the study of adsorption in HSE06 (starting from r2SCAN's structures) gives the (111) facet of C54-TiSi$_{2}$ (slab: large) an energy of oxygen adsorption with the Heyd–Scuseria–Ernzerhof (HSE06) functional of -0.85 eV.
DFT (r2SCAN) predicts that Pd$_{5}$Ge$_{2}$ (C2/c, monoclinic) has a density of 10.46 g cm⁻³, an E$_{hull}$ (compound itself excluded from the hull) of 49 meV per atom, an E$_{coh}$ of 4.47 eV atom⁻¹ and an electronic density of states at the Fermi level N(E$_{F}$) of 0.30 per eV per atom.